Simulation summary

Formula & Symmetry & Case & Theory & Volume [Å³ per atom] \\
\hline
Ag4SrBaGe2Si2 & Amm2, no. 38 & biaxial ε_∥ = +3%, (001) plane & HSE & 22.5 \\